First-principles data

Q: What does transition-state theory on r²SCAN+rVV10 give for the reaction [S]* + Mo(CO)6 → [S]Mo(CO)5* + CO at a full inhibitor layer of benzenethiol (bound by PhSH → C6H5* + S* + ½ H2; 2.0 per nm²) on bare W(110) (1.48 nm² cell, gas at 10 Pa) (remark: not checked against measurements; from a constrained structure, not a true saddle; with estimated vibrations)?
A: The Arrhenius parameter Ea for the rate constant from the adsorbed state at 250 °C is 0.29 eV, the log10 of the prefactor of the reaction from the adsorbed state in s⁻¹ at 250 °C is 13.1, the log10 of the forward rate constant from the adsorbed state (s⁻¹) at 250 °C is 10.3, the log10 of the reverse rate constant in s⁻¹ at 250 °C is 1.7 and the log10 of the reactive sticking probability at 250 °C is -4.6.

Task: estimate the transition-state theory on r²SCAN+rVV10 result for the reaction O-H* + MoCl5 → O-MoCl4* + HCl at a full inhibitor layer of acetylacetone (enol) (bound by Hacac + OH* → C5H7O2* + H2O; 3.6 per nm²), less one molecule per cell, on amorphous Al2O3 with 7.2 OH per 100 Å² of surface (lateral cell area 1.11 nm², under 10 Pa of gas) (remark: not checked against measurements; from a constrained structure, not a true saddle; one patch of a glass that a learned potential made; the slab has a lower form; the top may be a constrained point on the way into the layer; with estimated vibrations).
Answer: Arrhenius parameter Ea for the rate constant from the adsorbed state at 400 °C 0.41 eV, log10 of the prefactor of the reaction from the adsorbed state in s⁻¹ at 400 °C 10.3, log10 of the forward rate constant from the adsorbed state (s⁻¹) at 400 °C 7.3 and log10 of the reactive sticking probability at 400 °C -4.8

Task: estimate the transition-state theory on optB88-vdW//r²SCAN+rVV10 result for the reaction HfCp(NMe2)3 → C11H22HfN3* + H* (by C-H scission; HfCp(NMe2)3 = (cyclopentadienyl)tris(dimethylamido)hafnium) on clean ruthenium (0001) surface (lateral cell area 1.01 nm², under 10 Pa of gas) (remark: r2SCAN+rVV10 missed its lab check on sticking probabilities; crowded by its periodic images).
Answer: Arrhenius parameter Ea for the rate constant from the adsorbed state at 250 °C 0.36 eV, log10 of the forward rate constant from the adsorbed state (s⁻¹) at 250 °C 9.6, log10 of the reverse rate constant in s⁻¹ at 250 °C 4.5 and log10 of the reactive sticking probability at 250 °C 0.0

Q: What does transition-state theory on HSE06-D3(BJ)//r²SCAN+rVV10 give for the reaction [C3H6Cl2Si]H* + RuO4 → [C3H6Cl2Si]ORuO2(OH)* at a full inhibitor layer of trichloro(propyl)silane (bound by Si(nPr)Cl3 + H* → SiC3H7Cl2* + HCl; 2.6 per nm²), less one molecule per cell, on amorphous Si3N4 surface with 4.3 NH2 nm⁻² and 4.3 NH nm⁻² (lateral cell area 1.16 nm², under 10 Pa of gas) (remark: not checked against measurements; from a constrained structure, not a true saddle; its edge-sharing tetrahedra may be unusually reactive; one patch of a glass that a learned potential made; the slab has a lower form; with estimated vibrations)?
A: The Arrhenius parameter Ea for the rate constant from the adsorbed state at 250 °C is 0.38 eV, the log10 of the forward rate constant from the adsorbed state (s⁻¹) at 250 °C is 7.7, the log10 of the reverse rate constant in s⁻¹ at 250 °C is -3.4 and the log10(forward TOF / s⁻¹) at 250 °C, without the back reaction is 0.2.